Simulation summary

InScAg2S4 (space group #166)
functional: r2SCAN meta-GGA
formation energy: -0.97 eV/atom

Li2MnCl4 (space group Fd-3m)
functional: r2SCAN+U
formation energy: -1.86 eV/atom

Ni5O8 (space group R-3m)
functional: r2SCAN meta-GGA
largest atomic moment: 1.68 μB
magnetisation: 0.37 T
size of the spin polarisation at Fermi level: 100 %
lead of parallel spins over the best other order: 20 meV per magnetic atom

Sn2Zr3Hf2Sb2 (space group #63)
functional: r2SCAN+rVV10
magnetic moment: 0.00 μB/atom

BaTc2Ge2 (space group I4/mmm)
functional: r2SCAN meta-GGA
largest atomic moment: 1.21 μB
magnetisation: 0.00 T
size of the spin polarisation at Fermi level: 0.0 %
lead of parallel spins over the best other order: -14 meV per magnetic atom

KAlC2O6 (space group #148)
functional: r2SCAN+rVV10
bulk modulus: 73 GPa

Ni5SbO8 (space group #71)
functional: a test of r2SCAN+U's magnetic order (no splitting calculated)
mean altermagnetic splitting in HSE06: 0.000 eV

hexagonal osmium monoboride, NSP calculation
functional: r2SCAN meta-GGA
calculated band gap: 0.00 eV

Be3O(BO3)Br (space group C2)
functional: HSE06 hybrid DFT
calculated band gap: 6.04 eV

Nb5S8 (space group R3m)
functional: DFT (PBE)
volume: 18.6 Å³/atom

RbYTe2 (space group P63/mmc)
functional: r2SCAN+rVV10
density: 4.85 g/cm³
energy above competing phases: -137 meV/atom
cohesive energy: 4.20 eV/atom

PdCoKF6 (space group #1)
functional: r2SCAN+U
magnetic moment: 0.00 μB/atom

Cs2SiP2 (space group #72)
functional: DFT (PBE)
calculated band gap: 1.29 eV

EuS3 (space group #41)
functional: r2SCAN+rVV10
volume: 23.0 Å³/atom

Hg2TeBr6 (space group #1)
functional: r2SCAN+rVV10, from the elastic constants
longitudinal sound speed of a polycrystal: 1.81 km/s
shear sound speed of a polycrystal: 0.93 km/s
Debye temperature from the elastic constants: 89 K

Sn2La4BrCl3 (space group #164)
functional: HSE06 hybrid DFT
calculated least direct gap: 0.62 eV